Q: What does HSE06 give for Cl_i in amorphous InGaZnO$_{4}$ generated with a cooling rate of 270 K/ps (at a site where it rests at charge -1 as a chloride ion, with Cl bonded to Zn at 2.47 Å, Zn at 2.52 Å, Ga at 2.53 Å, Fermi level at the conduction band minimum, against ½Cl2) (remark: a learned potential made the glass; not checked against measurements; one site in one model)?
A: The formation energy in charge state -1 is -0.47 eV.